{"formula": "MnFeAl", "sg": "P4/nmm", "xc": "PBEsol+SOC", "magnetic moment [μB per atom]": 0.60}
{"formula": "Ti9Sc2Al25", "sg": "Immm", "case": "middle pair", "xc": "HSE12s", "remark": "doubtful: it includes the strain energy of another functional's geometry", "interaction energy of the pair (negative for attraction) [eV]": -0.357}
{"formula": "ZrSnPtS6", "sg": "Cm", "case": "neutral point defect V_Zr, 36 atoms/cell", "xc": "DFT (LDA)", "net spin moment of the cell [μB]": 0.000, "largest spin moment on one atom [μB]": 0.000}
{"formula": "Au2Cu2Sn", "sg": "P4/mbm", "case": "(100) surface, 3.5 Å film", "xc": "DFT (PBEsol)", "surface energy [J/m²]": 1.14}
{"formula": "LaY3Co2In2", "sg": "Cm", "xc": "DFT (PBEsol)", "formation energy [eV per atom]": -0.29}
{"formula": "t-HfO2", "xc": "r²SCANh", "computed widest gap near the Fermi level [eV]": 6.153, "computed gap between filled and empty levels [eV]": 6.153, "experimental value": "HfO2 (phase not stated): band gap = 5.5 eV (approximate)"}
{"formula": "Ni2AsSe2", "sg": "P6_3/mmc", "case": "two-dimensional (2D) nanosheet, 4L", "xc": "r²SCAN+D3(BJ)", "mean distance to the nearest neighbour [Å]": 2.372, "height between the outermost atoms [Å]": 27.04, "mean spacing of the layers [Å]": 7.413}
{"formula": "TiS3", "case": "two-dimensional (2D) nanosheet", "xc": "hybrid DFT (HSE06)", "electron affinity [eV]": 4.67}
{"formula": "MgHgSn2P4", "sg": "I-4", "case": "point defect Pb_Sn (site 2 of 2), 1 in every 8 substituted", "xc": "PBEsol+D3", "computed widest gap near the Fermi level [eV]": 0.493, "computed gap between filled and empty levels [eV]": 0.493}
{"formula": "HfVS4", "sg": "P-3m1", "case": "point defect Ga_V, 1 in every 6 substituted", "xc": "rVV10", "substitution energy [eV]": 1.32}
{"formula": "WMo2Cr", "sg": "P4/mmm", "xc": "hybrid DFT (HSE06)", "remark": "doubtful", "density of states within about 0.2 eV of the Fermi level [states/eV per atom]": 0.366, "mean Fermi velocity [10⁵ m/s]": 4.730}
{"formula": "Ta2MoO6", "sg": "P4_2/mnm", "case": "(001) facet, t_film = 8.5 Å", "xc": "HSE12s+SOC", "surface energy [J/m²]": 2.48}
{"formula": "Rb2NiBr4Cl2", "sg": "I4/mmm", "case": "neutral point defect Ni_i, 36-site supercell, all Δμ = 0 relative to the elemental phases", "xc": "MACE-MPA-0 (machine-learned potential)", "formation energy [eV]": -1.11}
{"formula": "Ti4Mo", "sg": "P2_1/m", "case": "(010) facet, t_film = 6.5 Å", "xc": "rev-vdW-DF2", "remark": "doubtful: it includes the strain energy of another functional's geometry", "surface energy [J/m²]": 2.16}
{"formula": "hexagonal YSi2", "xc": "hybrid DFT (HSE06)", "density of states within about 0.4 eV of the Fermi level [states/eV per atom]": 0.462}
{"formula": "HfZr3Co4Zn2", "sg": "C2", "xc": "WC", "remark": "doubtful: it includes the strain energy of another functional's geometry", "formation energy [eV per atom]": -0.39}